DFT results

formula & space group & case & theory & computed E$_{g}$ [eV] \\
\hline
monoclinic IrAsTe & P2$_{1}$/c, no. 14 & (100) surface, 12.4 Å thick film & DFT-HSE06 & 0.93 \\